First-principles data

Compound  Space group  System  Method  Calculated energy band gap [eV]
C₂₂H₁₀Cl₄N₂  P-1  under 4 GPa  HSE06+D3(BJ)  1.96
Mn₂Co₂Ni₅  C2/m  -  PBEsol  0.00
In₃Ga₄P₆As  Cm  -1.5% isotropic strain within the (100) plane  LAK  1.95
Zn₅SeTe₄  Cm  under uniaxial strain of +1% in the [001] direction  GW (G0W0@r2SCAN)  2.29